transition-state theory on optB88-vdW//r²SCAN+rVV10 (no better than guessing on published processes) gives the initial uptake of MoOCl4 with no inhibitor on bare Mo(110) as against amorphous HfO2 with 6.7 × 10¹⁴ OH/cm² (precursor pressure at the surface 10 Pa) (remark: r2SCAN+rVV10 missed its lab check on sticking probabilities; first steps on ideal surfaces, not a film's selectivity; one patch of a glass that a learned potential made; this approach missed its lab check on selectivity; uptake on HfO2 may be too low; uptake on Mo(110) may be too high) a log10(R_Mo(110)/R_HfO2) for uptake at 250 °C of 1.0 and a log10(R_Mo(110)/R_HfO2) for uptake at 400 °C of 2.0.